DFT results

Within r2SCAN+rVV10 with HSE06 band edges, Ia-3 Dy2O3(110) on R-3c LaAlO3(11-20) (remark: 4f levels left out) is found to have an Ev(Dy2O3) - Ev(LaAlO3) of -0.11 eV and an Ec(Dy2O3) - Ec(LaAlO3) of 0.13 eV.

Within r2SCAN+rVV10 with HSE06 band edges, the Ru(10-11)–1L-arsenene interface (remark: the sheet didn't stay whole; this method failed a lab check: a barrier's change between two contacts, against spectra) is found to have an n-type Schottky barrier height of 0.973 eV and a p-type Schottky barrier height of 1.132 eV.

Within r2SCAN+rVV10, Ru(0001)/V-terminated V2AlC(0001) (remark: this method failed its lab check) is found to have a work of separation of 6.14 J/m², a work of adhesion (capped at twice the metal surface energy) of 6.14 J/m² and a Young–Dupré contact angle of 27 degrees.

the trigonal MgO2H2(0001)/trigonal HfS2(0001) heterojunction was studied in r2SCAN+rVV10 with HSE06 band edges, where its Ev(MgO2H2) - Ev(HfS2) equals 0.67 eV and its Ec(MgO2H2) - Ec(HfS2) equals 5.37 eV.

Within r2SCAN+rVV10, an orthorhombic GeF2(100)/polar orthorhombic ZrO2(100) junction is found to have a work of separation of 0.91 J/m², a shortest nearest-neighbour distance across the interface of 1.89 Å and an interface dipole barrier of 0.13 eV.

Within r2SCAN+rVV10, a cubic CdS(110)/cubic antiperovskite Sr3BiN(110) junction is found to have a work of separation of 1.29 J/m², a shortest nearest-neighbour distance across the interface of 2.14 Å and an interface dipole barrier of 2.75 eV.

a cubic VN(100)/1T-PtTe2(0001) junction was studied in r2SCAN+rVV10, where its work of separation equals 0.71 J/m², its shortest nearest-neighbour distance across the interface equals 2.87 Å and its contact potential difference Φ(VN) − Φ(PtTe2) equals -0.80 eV.

P63/mmc Ti3SiC2(0001) on Pmc21 InGaN2(100) [wurtzite (11-20)] was studied in r2SCAN+rVV10 with HSE06 band edges (remark: this method failed a lab check: a barrier's change between two metals on one substrate), where its n-type Schottky barrier height equals -0.18 eV and its p-type Schottky barrier height equals 1.77 eV.

Within r2SCAN+rVV10, an orthorhombic CaAg(010)/t-HfO2(100) junction (remark: this method failed a lab check: work of separation) is found to have a work of separation of 1.83 J/m².

Within r2SCAN+rVV10 with HSE06 band edges, P63/mmc Cr2AlC(0001) on Fd-3m Si(111) (remark: this method failed a lab check: a barrier's change between two metals on one substrate) is found to have an n-type Schottky barrier height of 0.26 eV and a p-type Schottky barrier height of 0.85 eV.

HfW2 deposited on Si(111) was studied in r2SCAN with HSE06 band edges (remark: this method failed its lab check), where its n-type Schottky barrier height equals 0.38 eV and its p-type Schottky barrier height equals 0.74 eV.

VIr deposited on ZnO(10-10) was studied in r2SCAN with HSE06 band edges (remark: this method failed its lab check), where its n-type Schottky barrier height equals -0.13 eV and its p-type Schottky barrier height equals 2.62 eV.

Within r2SCAN+rVV10, I-42d CdSiAs2(101) on I-42d CdGeAs2(101), fit 2 is found to have a work of separation of 1.47 J/m², a smallest atom-to-atom distance between the two slabs of 2.36 Å and an interface dipole potential step of 0.02 eV.

a hexagonal Be(0001)/orthorhombic NiSi(001) junction was studied in r2SCAN+rVV10, where its work of separation equals 2.82 J/m², its shortest nearest-neighbour distance across the interface equals 2.12 Å and its contact potential difference Φ(Be) − Φ(NiSi) equals 0.79 eV.

a cubic ZrRu(100)/tetragonal RuIn3(100) stack was studied in r2SCAN+rVV10 with HSE06 band edges (remark: this method failed a lab check: a barrier's change between two metals on one substrate), where its n-type Schottky barrier height equals 0.35 eV and its p-type Schottky barrier height equals 0.21 eV.

Within r2SCAN with HSE06 band edges, HfN on InAlAs2(110) (remark: this method failed a lab check: a barrier's change between two contacts on one III–V crystal; this method failed a lab check: a barrier's change between two nitrides or other such compounds on Si or Ge) is found to have an n-type Schottky barrier height of 0.29 eV and a p-type Schottky barrier height of 1.07 eV.

the NaNbO3/La0.5Bi0.5Al0.25Sc0.75O3 heterojunction grown on NaNbO3(001) was studied in a dielectric-dependent hybrid + spin-orbit coupling (remark: this method failed a lab check: barrier for electrons), where its Ec(La0.5Bi0.5Al0.25Sc0.75O3) - Ec(NaNbO3) equals 0.972 eV.

Within r²SCAN, Ti2In5 deposited on InP(100) is found to have a specific interface energy γi of 0.52 J/m².

Er deposited on InAlP2(110) was studied in r2SCAN with HSE06 band edges (remark: this method failed a lab check: a barrier's change between two contacts on one III–V crystal; this method failed a lab check: a barrier's change between two nitrides or other such compounds on Si or Ge; 4f levels left out), where its n-type Schottky barrier height equals 1.04 eV and its p-type Schottky barrier height equals 1.20 eV.

Ca(111)/MoSi2(001) was studied in r2SCAN+rVV10 (remark: this method failed its lab check), where its work of separation equals 2.72 J/m², its work of adhesion (capped at twice the metal surface energy) equals 1.12 J/m² and its Young–Dupré contact angle equals 0 degrees.

Within r2SCAN+rVV10 with HSE06 band edges, the rhombohedral MgTiO3(0001)/monoclinic MgGeO3(110) heterojunction is found to have an Ev(MgTiO3) - Ev(MgGeO3) of 0.14 eV and an Ec(MgTiO3) - Ec(MgGeO3) of 0.82 eV.

Within HSE06, the tetragonal AgInS2(110)/tetragonal ZnSiAs2(110) heterojunction (remark: not checked against measurements) is found to have an Ev(AgInS2) - Ev(ZnSiAs2) of -0.85 eV and an Ec(AgInS2) - Ec(ZnSiAs2) of -1.08 eV.

Within r2SCAN+rVV10 with HSE06 band edges, the cubic Mg2Si(111)/rhombohedral SnSb2Te4(0001) heterojunction is found to have an Ev(Mg2Si) - Ev(SnSb2Te4) of 0.48 eV and an Ec(Mg2Si) - Ec(SnSb2Te4) of 0.80 eV.

an α-CaF2(111)/cubic Fe(111) junction was studied in r2SCAN+rVV10 (remark: an idealized interface; this method failed its lab check), where its frozen-ion inverse interfacial capacitance equals 0.7 m²/F and its EOT increase with ions held fixed equals 0.2 Å.